EV93 run on SrBi2SnO6 [R3], (10-10) in-plane biaxial strain of -2.4% finished: mean electron mass = 0.73 electron masses
r2SCAN+D3(BJ)-ATM run on CH7P7O4 [Pc], +2% (100) biaxial strain, out-of-plane dimension fixed finished: mean electron mass = 2.50 electron masses
TASK run on Na3AuTe2 [I4132] finished: mean electron mass = 0.35 electron masses
r2SCAN+D3(BJ) run on CaMn2O8 [P-3m1] finished: mean electron mass = 1.79 electron masses
HISS+SOC run on Pb3Cd2S5 [I4/mmm], (100) in-plane biaxial strain of -1.5% finished: mean electron mass = 0.22 electron masses
rev-vdW-DF2 run on SnY4S7 [P-3m1] finished: mean electron mass = 0.43 electron masses
GGA-PBEsol run on AgCNS [C2/c], +4.5% shear strain between [100] and [010] (remark: doubtful: it relaxed to a cell whose proportions differ from the given one's by over 8%) finished: mean electron mass = 0.59 electron masses
rVV10 run on beta-oxygen, +2% (0001) biaxial strain, out-of-plane dimension fixed finished: mean electron mass = 3.12 electron masses